free-standing (101) slab of polar orthorhombic (Pca21) HfO2 with 12 cation layers, polar axis along c, 3 H2O adsorbed on each surface and 1 H⁺ transferred from the positive to the negative surface per 36 Å² cell; one-shot HSE06 on r2SCAN+rVV10 orbitals and geometries (remark: not checked against measurements; some molecules are loosely bound and turn easily; sensitive to the arrangement of H; the k-mesh can miss a band edge); ionization energy (IE) of the surface toward which the polarization points: 7.58 eV; ionisation energy I of the surface with negative bound charge: 6.40 eV; depth of the conduction band minimum below the vacuum level of the positive polar face: 2.09 eV; electron affinity E_vac − EC on the side with negative bound polarization charge: 0.91 eV; calculated energy band gap (counting any surface states): 5.5 eV
free-standing (110) slab of polar orthorhombic (Pca21) Hf0.5Zr0.5O2 with 8 cation layers, bare slab strained biaxially to +1.5%, with c as the polar axis and Hf planes alternating with Zr planes; HSE06 on r2SCAN+rVV10 geometries (remark: not checked against measurements; the k-mesh can miss a band edge); E_vac − E_VBM averaged over both surfaces: 6.66 eV; depth of the conduction band minimum below the vacuum level, averaged over both faces: 1.48 eV; calculated energy band gap (counting any surface states): 5.2 eV
free-standing (101) slab of polar orthorhombic (Pca21) ZrO2 with 8 cation layers, polar c axis, +1.5% in-plane biaxial strain, unpassivated; HSE06 on r2SCAN+rVV10 geometries (remark: this method missed its lab check; it may have no barrier to the lower form; only metastable; the k-mesh can miss a band edge); ionisation energy from the bulk band edge (polarisation's positive face): 6.50 eV; bulk-referenced IP on the negative side of the polarization: 7.86 eV